At the transition-state theory on r2SCAN+rVV10 (no better than guessing on published processes) level, the initial uptake of MoCl5 after the inhibitor benzotriazole (100 Pa; a layer with a one-molecule gap in each cell wherever it stays) on bare Mo(110) versus amorphous SiO2 with 4.1 OH per nm² (precursor at 10 Pa) (remark: this method missed its lab check on sticking probabilities; first steps on ideal surfaces, not a film's selectivity; one patch of a glass that a learned potential made; the slab has a lower form; this approach missed its lab check on selectivity; uptake on Mo(110) may be too high; uptake on SiO2 may be too low) shows a log10 of the uptake rate on Mo(110) over that on SiO2 (250 °C) of 3.2 and a log10 of the uptake rate on Mo(110) over that on SiO2 (400 °C) of 3.6.